First-principles data

According to DD-r2SCAN, Hf on Si's site next to interstitial H in alpha-quartz SiO2 (P3221) (in its lowest form at each charge) (remark: not checked against measurements) has a lowest principal elastic dipole moment at charge +1 and EF = Ev (positive sign: defect expands the lattice) of -1.5 eV, an intermediate principal double-force moment of the defect (elastic dipole, positive = expansive), charge +1, Fermi level at the top of the valence band of 4.7 eV and a P1 in the +1 charge state for EF = Ev (elastic dipole principal values ordered P1 ≥ P2 ≥ P3, positive for dilatation of the crystal) of 9.2 eV.

At the HSE06 level, Fe on Ga's site next to P on N's site in wurtzite GaN (P63mc) (in its lowest form at each charge) (remark: not checked against measurements) shows a lowest principal elastic dipole moment at charge -1 and EF = Ev (positive sign: defect expands the lattice) of 19.1 eV, an intermediate principal double-force moment of the defect (elastic dipole, positive = expansive), charge -1, Fermi level at the top of the valence band of 20.0 eV and a P1 in the -1 charge state for EF = Ev (elastic dipole principal values ordered P1 ≥ P2 ≥ P3, positive for dilatation of the crystal) of 20.3 eV.

At the r2SCAN level, a defect pair of a Nb-for-Hf substitution and a N-for-O substitution in m-hafnium oxide (in its lowest form at each charge) (remark: not checked against measurements) shows a P_min (q = 0), lowest principal value of the elastic dipole tensor Pij (P > 0 for expansion) of -4.8 eV, an intermediate principal elastic dipole component, charge 0 (sign convention: positive = expansive) of -2.4 eV and a largest principal value of the elastic dipole tensor in charge state 0 (positive for lattice expansion) of -0.9 eV.

At the r2SCAN level, Ti on Si's site next to a vacancy of Si in 4H-SiC (P63mc) (in its lowest form at each charge) (remark: not checked against measurements) shows a lowest principal elastic dipole moment at charge -2 and EF = Ev (positive sign: defect expands the lattice) of 7.2 eV, an intermediate principal double-force moment of the defect (elastic dipole, positive = expansive), charge -2, Fermi level at the top of the valence band of 11.2 eV and a P1 in the -2 charge state for EF = Ev (elastic dipole principal values ordered P1 ≥ P2 ≥ P3, positive for dilatation of the crystal) of 15.8 eV.